Calculated properties

When thermal ALD of CoSi on Co/Si-terminated CoSi(100) using Co(CH₂CHCH₂)(CO)₃ and then Si₂H₆ (doses: 10 Pa for 2 s then 100 Pa for 10 s, with 5 s purges) is calculated with a mean-field microkinetic model on optB88-vdW//rev-vdW-DF2 (worse than guessing on published processes) (remark: this model missed its lab check; growth from the precursor alone may be false; the model has no sink for the precursor's carbon, so any that stays limits growth; unlimited, CVD-like growth from an endless supply of gas, off the film's composition, with solid C favoured), the net GPC (Co, 200 °C) is 0.85 atoms/nm², the net GPC (Si, 200 °C) is 1.7 atoms/nm², the net GPC (Co, 300 °C) is 27 atoms/nm², the net GPC (Si, 300 °C) is 53 atoms/nm², the net GPC (Co, 400 °C) is 740 atoms/nm² and the net GPC (Si, 400 °C) is 1500 atoms/nm².

We ran optB88-vdW//rev-vdW-DF2 on CHCHCHCHC adsorbed on CsCl-type RuSi(110) with Ru/Si termination (remark: the same calculation in rev-vdW-DF2 missed its lab check; the surface itself rearranges) and found that its formation energy relative to CH₄(g) and H₂(g) is 5.68 eV.

We ran DFT-HSE06 on Al_Hf in ferroelectric orthorhombic HfO₂ (charge 0, spin 1/2, about C1 symmetry, nucleus: Al with 6 O at 1.91 to 2.01 Å, part of the defect, 1.97 Å from the atom with the most spin) (remark: a lower, rearranged state exists; the electron may be partly the host's own; the isotropic part lacks core polarization) and found that its principal ²⁷Al hyperfine coupling of smallest magnitude is -22.8 MHz, its intermediate-magnitude principal value of the ²⁷Al hyperfine tensor is -25.5 MHz and its largest-magnitude principal value of the ²⁷Al hyperfine tensor is -25.8 MHz.

When the Al_Ga–Fᵢ center in InGaZnO₄ [P2/m] (Ga and Zn ordered in rows, charge 0, spin 1/2, about C1 symmetry, nucleus: Ga with 5 O at 1.87 to 2.14 Å, 3.44 Å from the atom with the most spin) is calculated with DFT-HSE06, the nuclear quadrupole coupling constant (NQCC) of gallium-69 is 6.81 MHz, the η_Q is 0.87, the net spin within the atom's Voronoi cell is -0.001 electrons, the l = 0 projected spin population in the atom's PAW sphere is -0.002 electrons, the local p-channel spin population (PAW-sphere projection) is -0.001 electrons and the N_d↑ − N_d↓ in the atom's PAW sphere is 0.001 electrons.

We ran r2SCAN+rVV10//rev-vdW-DF2 on Mo(PF₃)₄ on Mo(110) (remark: the same calculation in rev-vdW-DF2 missed its lab check) and found that its formation energy w.r.t. Mo(s) + HF(g) + PH₃(g) + H₂(g) is -10.91 eV.

We ran HSE06 on r2SCAN geometries on the antiphase boundary on (110) in ZnTe [F-43m] (after sliding sideways from the ideal structure, under 2% compressive biaxial strain in the plane) (remark: not checked against measurements) and found that its fault energy per unit area is 1303 mJ/m².

We ran binary-encounter-Bethe (BEB) theory on Hartree-Fock orbitals with an ωB97M-V threshold on gaseous SiH(OMe) (name: hydrido(methoxo)silicon) (remark: not checked against measurements) and found that its Maxwellian EII rate coefficient at kT_e = 2 eV is 3.7e-16 m³/s, its Maxwellian EII rate coefficient at kT_e = 3 eV is 2.4e-15 m³/s, its Maxwellian EII rate coefficient at kT_e = 5 eV is 1.3e-14 m³/s and its Maxwellian EII rate coefficient at kT_e = 10 eV is 6e-14 m³/s.

When the gas-phase reaction AsMe2(NiPr2) → AsMe2 + NiPr2 is calculated with a collision-limit estimate on ωB97M(2)//PBE0-D3(BJ) (remark: not checked against measurements), the log10(k∞,max/s⁻¹) at 200 °C is -6.3, the log10(k∞,max/s⁻¹) at 300 °C is -1.7 and the log10(k∞,max/s⁻¹) at 400 °C is 1.5.

When vacancy-assisted tungsten migration in ZrN [Fm3̄m] (substitutional on the Zr site, paired with V_Zr) is calculated with optB86b-vdW on r2SCAN geometries (remark: the same calculation in r2SCAN missed its lab check), the extrinsic diffusion activation energy (fixed vacancy concentration) is 3.79 eV.

When the coincidence interface of Al3Sc(111) with Ti(0001) (1:4 lattice match, 0° rotation, strains of -1.6% and -1.6% in Ti) is calculated with DFT-r2SCAN (remark: an idealized interface), the minimum Al-Ti separation across the interface is 2.79 Å and the minimum Sc-Ti separation across the interface is 3.02 Å.

When the 180° DW on (213̄0) in wurtzite-type BeO (at -2% biaxial strain transverse to the polar axis, IDB* domain wall, kink-to-kink distance 2½ cells, step carried by the kinks already present) is calculated with HSE06 on r2SCAN+rVV10 geometries (remark: not checked against measurements), the wall energy is 254.7 mJ/m² and the Peierls energy barrier for one-step translation of the whole domain wall is 219.4 mJ/m².

We ran harmonic transition-state theory on rev-vdW-DF2 on bond scission in Mo(HF)(NH)F₅* to give Mo(NH)F₅* and HF* on a β-Mo₂N(001) slab terminated by Mo and N atoms (remark: this method missed its lab check on barriers; a bond is so stretched that an adsorbate may be little more than its pieces; only an estimate, as no saddle converged) and found that its log10(k_1/s⁻¹), forward step, T = 200 °C is 12.9, its log10(k_1/s⁻¹), forward step, T = 300 °C is 12.8 and its log10(k_1/s⁻¹), forward step, T = 400 °C is 12.8.

When the reaction O-H* + MoCl5 → O-MoCl4* + HCl at a full inhibitor layer of butanethiol (bound by BuSH + OH* → C4H9S* + H2O; 3.0 per nm²), less one molecule per cell, on hydroxylated m-ZrO₂(1̄11) with 4.5 × 10¹⁴ bridging OH/cm² (1.33 nm² supercell, gas pressure 10 Pa) is calculated with transition-state theory on r2SCAN+rVV10 (remark: not checked against measurements; from a constrained structure, not a true saddle; the true top may be higher; with estimated vibrations), the log10 of the prefactor of the reaction from the adsorbed state in s⁻¹ at 400 °C is 13.6 and the log10 of the rate constant from the adsorbed state in s⁻¹ at 400 °C is 1.5.

When the (101̄2) surface plane of WAl₅ [P6₃22] (outer planes as cut: Al2/AlW/Al2/AlW at depths of 0.0/0.5/1.0/1.5 Å) is calculated with optB88-vdW//rev-vdW-DF2 (remark: not checked against measurements), the surface energy σ (at mid-range chemical potentials) is 1.97 J m⁻².

When layered hexagonal (held flat) AlN with Zn on 8.33% of the cation sites and Hf on 8.33% of the cation sites (stress-free, one quasi-random Al40Zn4Hf4N48 cell) is calculated with r2SCAN+rVV10, the N effective coordination number is 4.5 and the mean N bond length is 1.966 Å.

When V_N in β-Si₃N₄ (most stable geometry for each charge state) is calculated with DFT-HSE06 (remark: the supercell may bias an open shell's anisotropy; it may have changed its form; not checked against measurements), the defect level E(+1/0) − E_v in the most stable orientation, uniaxially stressed along [100] to +1% strain is 2.743 eV.

When the gas-phase reaction Mo(MeCp)(CO)2(NO) + Si(OH)4 → Mo(OSi(OH)3)(CO)2(NO) + MeCpH (second reactant: a molecular model of a silanol, in a model with no Si-H; surface modeled: silica; MeCpH: 1-methylcyclopentadiene) is calculated with transition-state theory with Eckart tunneling on ωB97M-V//ωB97X-D3(BJ) (remark: not checked against measurements; another of the model's groups binds in the highest saddle, which may lie too low; part of the path wasn't followed, so the barrier may be higher), the log10 of the per-collision reaction probability at 100 °C in the high-pressure limit is -22.5, the log10 of the per-collision reaction probability at 200 °C in the high-pressure limit is -19.3, the log10 of the per-collision reaction probability at 300 °C in the high-pressure limit is -17.1 and the log10 of the per-collision reaction probability at 400 °C in the high-pressure limit is -15.6.

We ran ωB97M-V//ωB97X-D3(BJ) on gaseous ZrF3 and found that its lowest-energy spin multiplicity is 2.

We ran RPBE//r2SCAN+rVV10 on the reaction SiCl4(g) → SiCl3* + Cl* (dissociative adsorption) at the two atoms of one dimer (bare Ge and bare Ge) on H-terminated Si(001)-(2×1) except at the reaction site (in-plane supercell area 2.36 nm²) (remark: not checked against measurements) and found that its adsorption energy of the reactant before it reacts (negative values mean binding) is 0.28 eV and its energy of the product relative to the separated reactants is -0.80 eV.

When gaseous Mo(MeCp)(CO)(NO) is calculated with PW6B95-D3(BJ)//ωB97X-D3(BJ), the singlet–triplet gap (E_T − E_S) is 29.6 kJ mol⁻¹.

When one N2 molecule in Si₃₂P₄O₇₄ supercell representing PSG with Si/P = 8 (one amorphous cell, at its Si9O9 ring bottleneck, nearest atom 1.45 Å from the center in the gas-free matrix, minimum penetrant–matrix distance N–O 2.60 Å) is calculated with rev-vdW-DF2 on r2SCAN+rVV10 geometries (remark: not checked against measurements; the glass is a bond-switching model), the activation energy for permeation, from the gas phase to the top of the easiest path through the glass is 1.02 eV and the diffusion activation energy E_D (maximum along the most favourable pathway through the glass, measured from the most stable site) is 1.35 eV.

When a free-standing (001) film of 6 cation layers cut from polar orthorhombic (Pca21) HfO2 (polar axis c, 1×2 cell, with 2 × (OH⁻ added on the positive face and H⁺ added on the negative face), doped with 1 Y for Hf and 1 interstitial H per 52 Å² cell, dopants in the outermost cation layer at the polarization's positive face) is calculated with PBEsol on r2SCAN+rVV10 geometries (remark: the same calculation in r2SCAN+rVV10 missed its lab check; includes a lasting rearrangement of the host with the dopants in the middle), the segregation energy relative to the middle of the film (negative = favorable) is -1.162 eV per Y.

We ran HSE06 ΔSCF on r2SCAN+rVV10 geometries on a C atom (in C7H5CoO2; bonded to O and Co) of reacted CoCp(CO)2 (inserted into a surface Si-O bond) on dehydrated a-SiO₂ surface carrying free OH groups (1.4 per nm²) alongside strained, exposed Si atoms (surface coverage 0.69 nm⁻²) (remark: its lab check passed, but had no case like this; one small patch, and a learned potential made the glass; the surface is metastable, as it has a lower form; other products may be lower; less sure, as electrons probably drifted into a level that the hole pulls down) and found that its carbon 1s ionisation energy referred to the adsorbate-free surface's vacuum level after calibration against a single measured line is 293.95 eV.

We ran r2SCAN on HSE06 geometries on F_C in C [Fd3̄m] (charge -1, spin 1, about C3v symmetry, nucleus: F with 1 C at 1.33 Å, part of the defect, 2.02 Å from the atom with the most spin) (remark: in a test radical the isotropic part was over 25% off the all-electron value) and found that its Fermi contact hyperfine constant for ¹⁹F is 17.5 MHz and its anisotropic ¹⁹F hyperfine constant b (A∥ = a + 2b) is -45.8 MHz.

We ran PBEsol on HSE06 geometries on an O vacancy with added F (charge +1; 1.1 Å into the β-Ga2O3 from the interface; nearest its centre are F at 0.0 Å, Ga at 1.9 Å and Ga at 1.9 Å) in a stack of Al₂O₃ (amorphous) on Ga₂O₃(2̄01) (β phase) (remark: atoms' shifts narrowly missed their lab check; one small model of the interface; the glass has partly ordered) and found that its change in Ga 2p binding energy on introducing the defect (initial-state model, 2-atom average at 1.9 Å from the defect centre) is 0.92 eV, its initial-state contribution to the defect-induced Ga 2p binding-energy shift of an atom 2.2 Å from the defect's center is 0.69 eV, its defect-induced chemical shift of the oxygen 1s binding energy (initial state, one atom, lower-valued of 2 environments at 2.8 Å from the defect centre) is 0.34 eV, its initial-state contribution to the defect-induced O 1s binding-energy shift ΔE_B, averaged over 3 atoms 2.8 Å from the defect center (algebraically higher of 2 distinct shifts at that distance) is 0.48 eV, its defect-induced chemical shift of the oxygen 1s binding energy (initial state, one atom, lower-valued of 2 environments at 2.9 Å from the defect centre) is 0.32 eV and its initial-state contribution to the defect-induced O 1s binding-energy shift ΔE_B, averaged over 3 atoms 2.9 Å from the defect center (algebraically higher of 2 distinct shifts at that distance) is 0.51 eV.

We ran DFT-r2SCAN on F_O in sapphire (Al₂O₃) and found that its net atomic charge of F from Bader analysis, defect charge state +1 is -0.95 e and its net atomic charge of F from Bader analysis, defect charge state -1 is -1.00 e.

We ran DFT-HSE06 on Cr on Zr's site in HfZrO4 [P-1] (an ordered alloy, with the pure elements as reservoirs) (remark: a hybrid suits this metal reservoir poorly; not checked against measurements) and found that its formation energy in the -2 charge state with the Fermi level at the valence band maximum is 12.35 eV.

We ran rev-vdW-DF2 on SiClCH₃* → SiCH₃* + Cl* on the Si-terminated tetragonal MoSi₂(112) surface (remark: this method missed its lab check) and found that its activation energy from the adsorbed reactant is 0.30 eV.

When (Zn, Ta)-codoped GaN in the rocksalt structure (33.3% and 16.7% of cation sites, respectively) (0 GPa, Ga₂₄Zn₁₆Ta₈N₄₈ quasirandom supercell, single configuration) is calculated with DFT (LDA) (remark: the same calculation in r2SCAN+rVV10 missed its lab check), the relative energy with respect to the wurtzite phase is 454.5 meV per formula unit.

When an isolated slab with 6 metal-atom layers built from bulk P21/c ZrO₂ in the (1̄11) orientation (clean film with 2 Gd on the Zr sublattice and 1 O vacancy per cell (A = 44 Å²), Gd in the cation layer nearest the vacuum) is calculated with LDA on r2SCAN+rVV10 geometries (remark: the same calculation in r2SCAN+rVV10 missed its lab check), the dopant segregation energy relative to the middle of the slab (negative = favorable) is -1.023 eV per Gd.

We ran ωB97M-V//PBE0-D3(BJ) on the gas-phase reaction NbF5(thf) → NbF5 + THF (thf: tetrahydrofuran) (remark: not checked against measurements) and found that its BDE at 298 K is 112.8 kJ mol⁻¹, its Gibbs energy change on reaction at 298 K and 1 bar is 64 kJ mol⁻¹, its Gibbs energy change on reaction at 500 K and 1 bar is 30 kJ mol⁻¹ and its Gibbs energy change on reaction at 700 K and 1 bar is -3 kJ mol⁻¹.

We ran DFT-r2SCAN on a single In interstitial in amorphous SiOₓ, x = 1.5 (charge 0 e, most stable site in each amorphous cell, cell-averaged) (remark: not checked against measurements; the glass is a bond-switching model) and found that its insertion energy relative to bulk In is 1.61 eV and its solution energy relative to a free In atom is -0.78 eV.